DFT results

According to r2SCAN+rVV10, the band of the antisymmetric deformation of CH3 bonded to N (2 modes per cell) at the reacting site after the step O-H* + (O)2Hf(NEtMe)2* → (O)3Hf(NEtMe)* + HNEtMe (earlier: Hf(NEtMe)4 binds at O-H and loses NEtMe as HNEtMe, then the grafted group loses NEtMe as HNEtMe to another O-H) on amorphous SiO₂ surface with 4.1 OH groups per nm² (A_cell = 1.5 nm²) (remark: one small patch, and a learned potential made the glass; the product may have lower forms) has a share of the assigned vibration in the band of 72 %.